First-principles data

According to PBEsol, from the optical spectrum, Hf1 Pt6 Ta1 in P6₃/mmc, #194 (wavelength: 555, thickness: 200) has a plasma energy of the free electrons of 2.39 eV. According to r2SCAN+rVV10, from the optical spectrum, YNi2Si2 in I4/mmm has a plasma energy of the free electrons of 5.09 eV. At the r2SCAN+rVV10, from the optical spectrum level, C1 Hf4 N1 in I4₁md, #109 shows a plasma energy of the free electrons of 3.67 eV. According to r2SCAN, from the optical spectrum, Sc5Hf5Ge6 in Amm2 has a plasma energy of the free electrons of 1.90 eV. According to r2SCAN, from the optical spectrum, Al11 S16 in P-4m2, #115 has a plasma energy of the free electrons of 2.23 eV. At the r2SCAN, from the optical spectrum level, Ag1 Al2 Y1 in R-3m, #166 shows a plasma energy of the free electrons of 3.55 eV. According to r2SCAN+rVV10, from the optical spectrum, Bi1 La1 Sr1 in I4/mmm, #139 has a plasma energy of the free electrons of 3.06 eV. At the r2SCAN, from the optical spectrum level, Se1 Sn3 Zr5 in P6₃/mcm, #193 shows a plasma energy of the free electrons of 2.33 eV. According to r2SCAN, from the optical spectrum, C1 N3 Sn4 Zr8 in P-3m1, #164 has a plasma energy of the free electrons of 4.88 eV. At the r2SCAN, from the optical spectrum level, Fe2CoAl in Immm shows a plasma energy of the free electrons of 6.01 eV. At the r2SCAN, from the optical spectrum level, Co5Si2B in I4/mcm shows a plasma energy of the free electrons of 2.76 eV. At the r2SCAN, from the optical spectrum level, Mo1 N1 in P6₃/mmc, #194 shows a plasma energy of the free electrons of 6.83 eV. At the r2SCAN, from the optical spectrum level, Ag1 Ca1 Sr1 in P2₁/c, #14 shows a plasma energy of the free electrons of 3.05 eV. At the r2SCAN, from the optical spectrum level, W3B2 in I41/amd shows a plasma energy of the free electrons of 6.26 eV. At the r2SCAN, from the optical spectrum level, Nb5Si3B in P63/mcm shows a plasma energy of the free electrons of 3.52 eV. According to r2SCAN+rVV10, from the optical spectrum, Al1 Hf4 Si1 in I422, #97 has a plasma energy of the free electrons of 3.29 eV. According to r2SCAN, from the optical spectrum, Ba6 Cu1 Pt1 in Amm2, #38 has a plasma energy of the free electrons of 1.71 eV. At the r2SCAN, from the optical spectrum level, LuMoSi in Pnma shows a plasma energy of the free electrons of 2.91 eV. According to r2SCAN, from the optical spectrum, Co4 Ga3 V1 in I4/mmm, #139 has a plasma energy of the free electrons of 3.51 eV. At the r2SCAN, from the optical spectrum level, CoPbSi in F-43m shows a plasma energy of the free electrons of 5.27 eV. According to r2SCAN, from the optical spectrum, Al10 Re2 Th1 in Cmcm, #63 has a plasma energy of the free electrons of 2.25 eV. At the r2SCAN, from the optical spectrum level, GaTa3N4 in Pm-3m shows a plasma energy of the free electrons of 8.76 eV. According to r2SCAN, from the optical spectrum, In4 Ni1 Sr1 in Cmcm, #63 has a plasma energy of the free electrons of 4.95 eV. According to r2SCAN, from the optical spectrum, Al5 Mg1 O8 in F-43m, #216 has a plasma energy of the free electrons of 2.74 eV.